First-principles data

## Ag3Bi4S8 (C2/m)
DFT (r2SCAN) results
average interband ε₂ between 800 and 2500 nm: 9.3

## Co1 Ir4 Ru4 (#139)
DFT (r2SCAN) results
average interband ε₂ between 800 and 2500 nm: 96

## Hf3CoTe (P21/m)
DFT (r2SCAN) results
average interband ε₂ between 800 and 2500 nm: 36

## Pd1 Sn1 Tm1 (#62)
DFT (r2SCAN) results
average interband ε₂ between 800 and 2500 nm: 19